Computed values

When InSc₂YN₄(100) surface (I-4m2, tetragonal) (4.6 Å film) is calculated with LDA, the calculated minimum vertical band gap is 1.031 eV.

When wurtzite AlP(10-10) surface (16.7 Å film) is calculated with PBE+D3 (remark: doubtful: it includes the strain energy of another functional's geometry), the surface formation energy is 1.00 J/m2.

When the (10-10) surface of lonsdaleite (C) (P63/mmc) (17.4 Å film, hydrogen-capped) is calculated with r²SCAN, the valence band maximum below the vacuum level is 2.85 eV.

We ran r²SCAN on ordered Cd₀.₆Zn₀.₄S₀.₆Se₀.₄(11-20) surface (R3m, rhombohedral) (4.0 Å film) and found that its calculated minimum vertical band gap is 2.617 eV.

We ran PBEsol on CoRh (P-6m2, hexagonal) and found that its lowest optical phonon frequency at Γ (imaginary shown as negative) is 160.4 1/cm.

When Ga substituting for Ge (Ga_Ge) (4-fold site) in Ge₂SiN₄ (R3m, rhombohedral) (1 in 8) is calculated with PET-OMat-S (machine-learned potential), the substitution energy E_sub is 0.56 eV.

We ran SevenNet-l3i5 (machine-learned potential) on Zn₃Cd₂MgO₆ (Cm, monoclinic) and found that its VRH shear modulus G is 29.66 GPa, its isotropic Young's modulus in the Voigt–Reuss–Hill (VRH) scheme is 81.82 GPa, its highest zone-center phonon frequency of the computed cell is 544.6 1/cm, its ΔE_mix vs. R3m MgZnO₂ and R3m CdZnO₂ is -1.422 meV/atom, its Poisson's ratio from the Hill-averaged bulk and shear moduli is 0.379 and its polycrystalline P-wave velocity is 5.302 km/s.

When Cd substituting for Li (Cd_Li) in CuLiO (I4/mmm, tetragonal) (1 in 12) is calculated with PBE, the calculated widest gap in the density of states around EF is 0.772 eV and the calculated energy gap between occupied and unoccupied states is 0.000 eV.